Calculated properties

crystal & system & method & remark & θ$_{sat}$, until sites run out or further molecules gain over 0.5 eV less than the first [molecules per nm²] \\
\hline
amorphous SiO2 with 4.1 F per nm² & inhibitor layer of aniline (bound by aniline + F* → C6H6N* + HF), 1.45 nm² cell & optB88-vdW//r²SCAN+rVV10 & r2SCAN+rVV10 missed its lab check on layers' densities and losses; one patch of a glass that a learned potential made; the full layer is unfavourable at 200 °C and 100 Pa; the slab has a lower form; this layer may not form & 4.1 \\